Simulation summary

NiZnGe (I4/mmm)
functional: DFT (r2SCAN)
density of states at the Fermi level: 0.38 per eV per atom

Hf₂SbAs (R3m), 121Sb Mössbauer spectrum
functional: DFT (r2SCAN)
Sb IS vs. InSb: 1.64 mm/s
eQV_zz(Sb): 0.18 mm/s
zz component of the Sb electric-field-gradient tensor in its principal axis system: -0.40 ×10²¹ V/m²
asymmetry parameter η of the Sb EFG tensor: 0.00